Calculations on Sn2Sc2SeTe4 (space group Cm) with DFT-PBE yield a hole effective mass (harmonic mean over directions) of 0.245 mₑ.
Calculations on rhombohedral HfGeSi4N8 (space group No. 160) with GFN1-xTB (tight binding) yield a hole effective mass (harmonic mean over directions) of 1.052 mₑ, an isotropic shear modulus μ (Hill approximation) of 140.3 GPa, an aggregate Young's modulus Y (VRH) of 342.1 GPa, an elastic stiffness constant C11 of 403.8 GPa and an elastic stiffness constant C12 of 91.30 GPa.
Calculations on BaPbHf2O6 (space group P4/mmm) (-2% biaxial strain in the (001) plane) with DFT (LDA) (remark: doubtful) yield a hole effective mass (harmonic mean over directions) of 1.466 mₑ.
With AM05, we obtain for perovskite RbMnF3 (space group Pm-3m) (+2% biaxial strain in the (001) plane) (remark: doubtful) a hole effective mass (harmonic mean over directions) of 2.882 mₑ.
With DFT-PBE, we obtain for trigonal GeSi7C8 (space group No. 156) (-1.5% uniaxial strain along [0001]) a hole effective mass (harmonic mean over directions) of 0.688 mₑ, a strain-induced change in total energy of 3.956 meV per atom and a σ_uniaxial (tensile > 0) of -7.840 GPa.
With DFT-PBE, we obtain for rhombohedral Mg2SnSiO6 (space group No. 146) (-1.5% biaxial strain in the (0001) plane) (remark: doubtful) a hole effective mass (harmonic mean over directions) of 2.045 mₑ.
With SCAN, we obtain for orthorhombic KBiHf2O6 (potassium bismuth hafnium oxide) (space group No. 25) (+1.5% uniaxial strain along [010]) (remark: doubtful) a hole effective mass (harmonic mean over directions) of 1.733 mₑ.
With DFT (LDA), we obtain for ScGa2AlN4 (space group Pm) a hole effective mass (harmonic mean over directions) of 1.361 mₑ.
With GLLB-SC, we obtain for rhombohedral Sc2InGaO6 (scandium indium gallium oxide) (space group No. 146) (-1.5% biaxial strain in the (0001) plane) (remark: doubtful) a hole effective mass (harmonic mean over directions) of 2.530 mₑ.
With DFT (LDA), we obtain for trigonal YGa3Al2N6 (yttrium gallium aluminum nitride) (space group No. 156) a hole effective mass (harmonic mean over directions) of 0.843 mₑ.
Calculations on MgZn2Te3 (space group Imm2) with mBJ yield a hole effective mass (harmonic mean over directions) of 0.380 mₑ.
With DFT-r2SCAN, we obtain for beta-Si3N4 (space group P63/m) (at 5 GPa) a hole effective mass (harmonic mean over directions) of 0.996 mₑ.